We ran MS2 on MoAlB MAB phase and found that its density of states within about 0.2 eV of the Fermi level is 0.224 states/eV per atom.

We ran r2SCAN on the (101) surface of TiSb2 (space group I4/mcm) (11.0 Å film) and found that its calculated band gap is 0.00 eV.

We ran PBE on FeCo3 (space group Fm-3m) and found that its density is 8.593 g/cm³, its mean distance to the nearest neighbour is 2.444 Å, its lattice constant a is 5.644 Å, its mean distance from Fe to its 8 nearest neighbours is 2.444 Å and its mean distance from Co to its 8 nearest neighbours is 2.444 Å.

We ran SevenNet-0 (machine-learned potential) on PdPt3 (space group Pm-3m, No. 221) and found that its formation energy is -0.03 eV/atom.

When the (110) face of Mn2NiZn (space group P4/mmm, No. 123) (6.2 Å thick) is calculated with PBE, the density of states within about 0.2 eV of the Fermi level is 0.605 states/eV per atom, the spin polarisation near the Fermi level is -27.87 % and the largest spin moment on one atom is 3.739 μB.

When Na5MgAg2O4 (space group C2) (close pair) is calculated with PBEsol, the lattice constant a is 8.382 Å, the lattice constant b is 10.87 Å, the lattice constant c is 7.712 Å and the shortest distance between the two Mg atoms is 2.782 Å.

We ran HSE06 on an arsenic-for-oxygen substitution in SrCaO2 (space group R-3m, No. 166) (on 1 of 14 sublattice sites) and found that its calculated widest gap near the Fermi level is 1.828 eV, its calculated gap between filled and empty levels is 1.068 eV, its net spin moment of the cell is 1 μB and its largest spin moment on one atom is 0.366 μB.

We ran WC on the (010) face of thenardite (sodium sulfate) (9.5 Å thick) and found that its electron affinity is 1.33 eV.